We ran DD-RSH-CAM on a F interstitial defect in ferroelectric lithium tantalate in R3c (remark: a lower state may be missing; the guest may have taken a host atom's site; this method missed its lab check) and found that its transition level ε(2+/3+) measured from the VBM is 2.14 eV, its transition level ε(2+/3+) measured down from the CBM is 4.48 eV, its transition level ε(+/2+) measured from the VBM is 2.44 eV, its transition level ε(+/2+) measured down from the CBM is 4.18 eV, its transition level ε(-/+) measured from the VBM is 3.28 eV and its transition level ε(-/+) measured down from the CBM is 3.35 eV.